ωB97X-D3(BJ) run on gaseous PCl2Br, name: bromodichlorophosphine finished: Hirshfeld atomic charge of P = 0.21 e, Hirshfeld atomic charge of each Cl = -0.07 e, Hirshfeld atomic charge of Br = -0.07 e
ωB97X-D3(BJ) run on gaseous PH2(OtBu)⁺, doublet, cation of: (tert-butoxy)phosphine finished: Hirshfeld atomic charge of P = 0.54 e, Hirshfeld partial charge of each terminal H ligand at the P center = 0.09 e, Hirshfeld partial charge of the tert-butoxo ligand = 0.30 e, Hirshfeld spin density on P = 0.65, Hirshfeld ρs per terminal H at the central P = 0.05, sum of Hirshfeld atomic spin populations over the tert-butoxido ligand = 0.24
ωB97X-D3(BJ) run on gaseous PO, name: phosphorus monoxide finished: Hirshfeld atomic charge of P = 0.29 e, Hirshfeld atomic charge of O = -0.29 e, Hirshfeld spin density on P = 0.78, Hirshfeld spin density on O = 0.22
ωB97X-D3(BJ) run on gaseous PH2F⁺, doublet, cation of: fluorophosphine finished: Hirshfeld atomic charge of P = 0.74 e, Hirshfeld atomic charge of each H = 0.12 e, Hirshfeld atomic charge of F = 0.01 e, Hirshfeld spin density on P = 0.78, Hirshfeld Nα − Nβ for each H atom = 0.06, Hirshfeld spin density on F = 0.11
ωB97X-D3(BJ) run on gaseous PH2⁻, singlet, anion of: phosphorus dihydride finished: Hirshfeld atomic charge of P = -0.80 e, Hirshfeld atomic charge of each H = -0.10 e
ωB97X-D3(BJ) run on gaseous PPhCl2, name: dichloro(phenyl)phosphine finished: Hirshfeld atomic charge of P = 0.20 e, Hirshfeld charge on the phenyl ligand = 0.01 e, Hirshfeld atomic charge of each Cl = -0.10 e
ωB97X-D3(BJ) run on gaseous P(vinyl)3⁺, doublet, cation of: trivinylphosphine finished: Hirshfeld atomic charge of P = 0.42 e, least positive Hirshfeld charge on one vinyl ligand = 0.18 e, most positive Hirshfeld charge on one vinyl ligand = 0.20 e, Hirshfeld spin density on P = 0.53, lowest Hirshfeld spin population on one vinyl ligand = 0.07, highest Hirshfeld spin population on one vinyl ligand = 0.20
ωB97X-D3(BJ) run on gaseous PO2(OH), name: hydroxodioxophosphorus finished: Hirshfeld atomic charge of P = 0.65 e, Hirshfeld partial charge of each terminal O ligand at the P center = -0.33 e, Hirshfeld charge of the hydroxo ligand = 0.03 e
ωB97X-D3(BJ) run on gaseous PS, name: phosphorus monosulfide finished: Hirshfeld atomic charge of P = 0.10 e, Hirshfeld atomic charge of S = -0.10 e, Hirshfeld spin density on P = 0.69, Hirshfeld spin density on S = 0.31
ωB97X-D3(BJ) run on gaseous POF2⁺, singlet, cation of: difluorooxophosphorus finished: Hirshfeld atomic charge of P = 0.99 e, Hirshfeld atomic charge of O = -0.13 e, Hirshfeld atomic charge of each F = 0.07 e
ωB97X-D3(BJ) run on gaseous PH2(OMe)⁺, doublet, cation of: methoxyphosphine finished: Hirshfeld atomic charge of P = 0.59 e, Hirshfeld partial charge of each terminal H ligand at the P center = 0.10 e, methoxy group Hirshfeld charge q(OMe) = 0.21 e, Hirshfeld spin density on P = 0.66, Hirshfeld ρs per terminal H at the central P = 0.05, Hirshfeld spin population of the methoxide ligand = 0.23
ωB97X-D3(BJ) run on gaseous PO2I, name: iododioxophosphorus finished: Hirshfeld atomic charge of P = 0.52 e, Hirshfeld atomic charge of each O = -0.32 e, Hirshfeld atomic charge of I = 0.12 e